WCoNi$_2$ in I4/mmm, tetragonal | PET-OMat-S (machine-learned potential) | incompressibility 243 GPa
barium indate in Ima2, orthorhombic, Ti$_\text{In}$ center (4-fold site), 1-in-8 replacement | PBEsol | substitutional energy -4.40 eV